## interstitial H in amorphous In-Nb oxide (In:Nb = 5:1)
HISS results
remark: a learned potential made the glass; not checked against measurements
σ_sites of the minimum single-hop proton hopping barrier to another O, q = +1: 0.31 eV

## freestanding (001)-oriented ZrO₂ thin film 6 cation layers thick, cut from the ferroelectric orthorhombic Pca2_1 phase, polar c axis, 1×2 supercell, 2 OH⁻ adsorbed on the positive surface and as many H⁺ on the negative, 2 In substituting for Zr and 1 O vacancy, all per 53 Å² cell, dopants in the central layers
r2SCAN+rVV10 results
remark: not checked against measurements; sensitive to the arrangement of H; the k-mesh can miss a band edge
ionization potential (IP) on the positive-polarization side: 6.59 eV
ionization energy of the negative polar surface: 7.03 eV
electron affinity of the positive polar surface: 2.59 eV
χ (P⁻ surface): 3.03 eV
computed bandgap energy (counting any surface states): 4.0 eV

## beta-trisilicon tetranitride, V_N–B_Si, N site, CN = 3 (Si), d_avg = 1.73 Å, M = 0 μB (q = 0), 1 μB (q = -1)
DD-r2SCAN results
remark: one charge is never the lowest (negative U); such values missed their lab check
emission linewidth at 0 K for electron capture by the 0 charge state: 0.53 eV
PL band width W(0 K) for hole capture by the -1 state: 0.56 eV

## In-Zn-O in the amorphous phase (In:Zn at. ratio 1:3), O atom (bonded to 1 In and 3 Zn; 3.52 Å from the defect) at interstitial H (charge -1; as a hydroxyl; nearest metals Zn at 2.5 Å, Zn at 2.6 Å, Zn at 2.7 Å, Zn at 2.7 Å and Zn at 2.8 Å)
LAK on r2SCAN geometries results
remark: such values missed their lab check; a learned potential made the glass; it may ionize in a larger cell; metals trap two of the electrons, and in HSE06 such forms are almost never as stable as charge +1; includes a lasting rearrangement of the glass
nuclear quadrupole coupling constant C_Q of ¹⁷O: -1.59 MHz

## a-HfAl₂O₅, reaction Hf-O + HCl → Hf-Cl + H-O of one molecule with one Hf-O bond, reaction at one typical 2.07 Å bond, where the attacked Hf has 7 O ligands and the departing O binds 1 Al and 2 Hf at 109° and 114° to that bond
r2SCAN+rVV10 results
remark: a learned potential made the glass; other bonds change too; the molecule falls apart with no barrier; the attacked bond doesn't fully break
ΔE_ZPE for the reaction (starting from the free gas and the empty glass): 0.17 eV

## alpha-quartz SiO2 (P3221), Al on Si's site next to interstitial Li, charge +1, spin 1/2, about C1 symmetry, nucleus: Si with 4 O at 1.59 to 1.69 Å, 1.69 Å from the atom with the most spin
DD-PBE0 on HSE06 geometries results
remark: HSE06, which gave the structure, may spread the hole too far; the isotropic part lacks core polarization
²⁹Si Fermi contact term: 30.3 MHz
²⁹Si anisotropic HFCC A_aniso (A∥ = A_iso + 2A_aniso): 0.65 MHz

## In-Ga-O in the amorphous phase (In:Ga at. ratio 1:2), O atom (bonded to 2 In and 1 Ga; 3.69 Å from the defect) at an O vacancy holding one H (charge -1; as H on metal; the missing O was bonded to 1 In and 3 Ga; nearest metals Ga at 1.4 Å, Ga at 2.0 Å, Ga at 2.3 Å, In at 3.1 Å and Ga at 3.3 Å)
LAK on r2SCAN geometries results
remark: such values missed their lab check; a learned potential made the glass; metals trap two of the electrons, and in HSE06 such forms are almost never as stable as charge +1
nuclear quadrupole coupling constant C_Q of ¹⁷O: 4.77 MHz

## bare, unpassivated (-111) surface of the monoclinic polymorph of ZrO₂, F atom (bonded to Xe) of intact adsorbed XeF2, at a coverage of 0.75/nm²
r2SCAN on r2SCAN+rVV10 geometries results
remark: at best metastable, as a reacted form is lower; less sure, as electrons probably drifted into a level that the hole pulls down
Bader charge of F with the core hole (hole charge included): 0.04 e
Bader electrons gained by the adsorbate upon core-hole creation (overestimates the charge transfer): 0.49

## a-Sn-Zn-O (Sn:Zn = 1:2) containing an H_i defect
HISS + transition-state theory with r2SCAN prefactors results
remark: a learned potential made the glass; the activation energy is too high, to judge by measurements on In-Ga-Zn oxides
standard deviation across samples of the Arrhenius activation energy of defect diffusion, charge state +1, 100 to 400 °C: 0.24 eV

## gaseous GeCl2(OEt), name: dichloro(ethoxo)germanium
binary-encounter-Bethe (BEB) theory on Hartree-Fock orbitals with an ωB97M-V threshold results
remark: this method missed its lab check
total electron ionization (EI) cross-section maximum: 15.3 Å²

## wurtzite GaN (P63mc), Ge on Ga's site next to interstitial F, charge 0, Cs symmetry, local vibrational mode: the 3rd highest of 8 found about its light atoms, mostly of atoms other than the defect's F
RPBE at r2SCAN's lattice results
remark: further local modes may be missing
ω_harm: 781 cm-1

## reaction H2* + Cl* → HCl* + H* on Al/Cu-terminated η2-CuAl(001) (axes b < c < a)
harmonic transition-state theory on rev-vdW-DF2 results
remark: this method missed its lab check on barriers
log10 of the forward rate constant in s⁻¹ at 200 °C, per site at unit coverages: -7.7
log10 of the forward rate constant in s⁻¹ at 300 °C, per site at unit coverages: -4.5
log10 of the forward rate constant in s⁻¹ at 400 °C, per site at unit coverages: -2.2
log10 of the reverse reaction rate per site in s⁻¹ at unit coverages and 300 °C: 8.7